[r2SCAN] orthorhombic GdLuO3 in Pnma, #62, (001) surface plane, d_slab = 11.2 Å: net magnetization = 1.40 Bohr magnetons per atom
[MS-B86bl] Fe3Al, slab cut parallel to the (10-10) plane, approximately 9 Å in thickness, {10-10}-oriented with respect to the parent hexagonal axes: net magnetization = 1.73 Bohr magnetons per atom